Calculated properties

Calculations on an O atom (bonded to 2 In and 1 Zn at 1.92 to 2.08 Å) in low-density non-crystalline InGaZnO4 (mass density 5.53 g/cm³) (non-defective cell, melt-quench realization 4) with r2SCAN meta-GGA (remark: such values missed their lab check; a learned potential made the glass) yield a ¹⁷O C_Q of -4.60 MHz and an asymmetry ηQ of the quadrupole coupling tensor of 0.74.